Simulation summary

Compound & Symmetry & Functional & Density of states within about 0.4 eV of the Fermi energy [states/eV per atom] \\
\hline
orthorhombic NaLi2Se9 & Imm2, no. 44 & MS1 & 0.278 \\
rhombohedral InGaO2 & R-3m, no. 166 & r²SCAN+D3(BJ)-ATM & 0.038 \\